Computed values

[GGA-PBEsol] Zr₃TiC₂Sn₂ [P3m1], +3.6% [112̄0] uniaxial strain: V/N = 17.1 Å³/atom
[mBJ] MgMnO₂ [P2₁/m], +1.5% [100]/[010] shear strain: computed direct gap E_g,dir = 3.195 eV
[SCAN] Ti₄Ru₅Al [P4/mmm]: N(E) within ~0.2 eV of E_F = 0.231 states/eV per atom
[PBE+U] CsCrV2O7 [P2/c]: magnetic moment per atom = 0.27 Bohr magnetons per atom
[HSE] In₆TaVO₈ [Pmm2], -0.8% biaxial strain parallel to (001): first-shell Ta bond distance (max.) = 1.866 angstrom, strain along the (001) plane normal = 1.171 %
[r²SCAN] HfTi3O8 [Immm], +1.6% uniaxial strain along [100], other dimensions held: hole effective mass (harmonic mean over directions) = 2.108 m₀, energy difference ΔE with respect to the unstrained lattice = 4.305 meV per atom, tension-positive uniaxial stress = 7.754 GPa
[HSE] Mn3N2 [I4/mmm] (remark: not the ground state): magnetic moment per atom = 1.91 Bohr magnetons per atom
[HSEsol] hexagonal close-packed Ru, +1.5% [112̄0] uniaxial strain: N(E) within ~0.2 eV of E_F = 0.604 states/eV per atom, mean Fermi velocity ⟨v_F⟩ = 8.915 10⁵ m/s
[PET-MAD-S 1.6+D3(BJ) (machine-learned potential)] C₄H₅BrAtN₃ [P1̄] (remark: without LO-TO splitting): maximum zone-center phonon frequency (no LO-TO splitting) = 3512 cm^-1
[MACE-MPA-0+D3(BJ) (machine-learned potential)] NS₂ [P4₂nm], at p = 4 GPa: V/N = 16.6 Å³/atom
[M06-HF] Pb₂HfO₄ [I4/mmm], at p = 12 GPa: computed direct gap E_g,dir = 8.975 eV
[AM05+SOC] Ba₂P₂O₅ [P4/mmm], lattice parameters set to Ba₂V₂O₅ values: computed VBM–CBM gap = 0.00 eV